Simulation summary

Task: estimate the GW (G0W0 from LDA) result for Cs2AsF5 (space group I4mm).
Answer: calculated bandgap 7.60 eV

Q: What does r2SCAN give for NiCo3Rh2 (space group C2/m)?
A: The heat of formation is 0.01 eV/atom.